Computed values

[DFT (r2SCAN)] Ge (Fd-3m), Cu on Ge's site at the perfect screw dislocation, Burgers vector 1/2⟨110⟩, line along ⟨110⟩, core structure: glide set, reconstructed with a double period, one defect per 16.1 Å of line (remark: not checked against measurements): transition level above the bulk valence band (0/-1, in the bulk) = 0.06 eV, transition level above the bulk valence band (-1/-2, in the bulk) = 0.25 eV
[DFT (r2SCAN)] GaAs (F-43m), Sn on Ga's site at the Ga core of the perfect 60° dislocation, Burgers vector 1/2⟨110⟩, line along ⟨110⟩, glide plane (111), core structure: glide set, with a 5/7 ring and a single period, one defect per 16.0 Å of line (remark: not checked against measurements; includes the potential of a charged line, which depends on the cell): transition level above the bulk valence band (+1/0, at the core) = 0.28 eV, transition level above the bulk valence band (0/-1, at the core) = 0.40 eV
[DFT (r2SCAN)] BN (F-43m), Be on B's site at the perfect screw dislocation, Burgers vector 1/2⟨110⟩, line along ⟨110⟩, lowest-energy core found, one defect per 10.2 Å of dislocation line (remark: not checked against measurements): transition level above the bulk valence band (0/-1, in the bulk) = 0.18 eV
[DFT (r2SCAN)] SiC (P6_3mc), interstitial O at the Si core of the basal 30° Shockley partial, 4H polytype, Burgers vector 1/3⟨1-100⟩, line along ⟨11-20⟩, glide plane (0001), core structure: glide set, with its core atoms paired along the line, one defect per 12.3 Å of line (remark: not checked against measurements): transition level above the bulk valence band (0/-2, in the bulk) = 2.03 eV
[DFT (r2SCAN)] AlP (F-43m), interstitial Zn at the Al core of the 30° Shockley partial, Burgers vector 1/6⟨112⟩, line along ⟨110⟩, glide plane (111), core structure: glide set, with its core atoms paired along the line, one defect per 15.5 Å of line (remark: not checked against measurements; includes the potential of a charged line, which depends on the cell): transition level above the bulk valence band (+2/+1, at the core) = 1.38 eV, transition level above the bulk valence band (+1/0, at the core) = 1.51 eV
[DFT (r2SCAN)] AlAs (F-43m), As on Al's site at the As core of the 90° Shockley partial, Burgers vector 1/6⟨112⟩, line along ⟨110⟩, glide plane (111), core structure: glide set, with the double-period reconstruction, one defect per 16.1 Å of line (remark: not checked against measurements): transition level above the bulk valence band (-1/-2, at the core) = 0.96 eV, transition level above the bulk valence band (+2/+1, in the bulk) = 0.39 eV, transition level above the bulk valence band (+1/0, in the bulk) = 0.87 eV
[HSE06 on r2SCAN geometries] Si (Fd-3m), interstitial Ta at the Frank partial of vacancy type, Burgers vector 1/3⟨111⟩, line along ⟨110⟩, fault plane (111), core structure: 5/7 ring, with every atom fourfold, one defect per 15.4 Å of line (remark: not checked against measurements): transition level above the bulk valence band (0/-1, in the bulk) = 0.98 eV
[DFT (r2SCAN)] GaP (F-43m), Si on Ga's site at the perfect screw dislocation, Burgers vector 1/2⟨110⟩, line along ⟨110⟩, core structure: glide set, reconstructed with a double period, one defect per 15.4 Å of line (remark: not checked against measurements): transition level above the bulk valence band (+1/0, at the core) = 0.80 eV, transition level above the bulk valence band (0/-1, at the core) = 1.05 eV
[DFT (r2SCAN)] AlN (P6_3mc), Cr on Al's site at the threading mixed (a+c) dislocation, b = 1/3⟨11-23⟩, line direction [0001], slip plane (1-100), lowest-energy core found, one defect every 10.0 Å along the line (remark: not checked against measurements): transition level above the bulk valence band (+1/0, at the core) = 1.49 eV, transition level above the bulk valence band (0/-1, at the core) = 2.91 eV, transition level above the bulk valence band (+2/+1, in the bulk) = 0.00 eV, transition level above the bulk valence band (+1/0, in the bulk) = 2.23 eV, transition level above the bulk valence band (0/-1, in the bulk) = 3.27 eV, transition level above the bulk valence band (-1/-2, in the bulk) = 4.48 eV
[DFT (r2SCAN)] GaN (P6_3mc), Li on Ga's site at the threading edge (a-type) dislocation, Burgers vector 1/3⟨11-20⟩, line along [0001], glide plane (1-100), core structure: 8 ring, one defect per 10.4 Å of line (remark: not checked against measurements): transition level above the bulk valence band (0/-1, at the core) = 0.82 eV, transition level above the bulk valence band (-1/-2, at the core) = 1.13 eV, transition level above the bulk valence band (0/-1, in the bulk) = 0.25 eV, transition level above the bulk valence band (-1/-2, in the bulk) = 0.73 eV